First-principles data

Task: estimate the r2SCAN+rVV10 result for the reaction AlEt3 → AlEt2* + Et* (AlEt3 = triethylaluminium) at a full inhibitor layer of butanethiol (bound by BuSH → C4H9S* + ½ H2; 5.9 per nm²), less one molecule per cell, on bare Mo(110) (1.54 nm² cell) (remark: not checked against measurements; the inhibitors move aside, over an unknown barrier; the top may be a constrained point on the way into the layer).
Answer: transition-state energy (relative to the separated reactants) 2.70 eV and shift of the transition-state energy by the inhibitor (inhibited less uninhibited surface, each at its best site) 5.20 eV

Q: What does r2SCAN ΔSCF give for a Se_Si-N_Si pair in diamond cubic silicon (Fd-3m) (charge +1, atom: Se with 3 Si at 2.42 Å, part of the defect) (remark: such values missed their lab check, which had only other elements; one k-point can split like atoms by about 0.3 eV)?
A: The initial-state part of the Se 3d shift (relative to Se on Si's site at charge 0) is 0.09 eV.

Q: What does r2SCAN-D4//ωB97X-D3(BJ) give for the gas-phase ion-pair formation e⁻ + GaH(NMe3) → Ga(NMe3)⁺ + H⁻ + e⁻ (remark: not checked against measurements)?
A: The thermochemical threshold energy at 0 K is 6.99 eV.

Q: What does r²SCAN give for CeO2 (Fm-3m) (fluorite-type structure, in tension along [111], other stresses relaxed)?
A: The transverse strain (perpendicular to the load and to [1-10], at 15% tensile strain) is -3.8 %, the transverse strain (perpendicular to the load and to [1-10], at 17.5% tensile strain) is -4.1 % and the transverse strain (perpendicular to the load and to [1-10], at 20% tensile strain) is -4.4 %.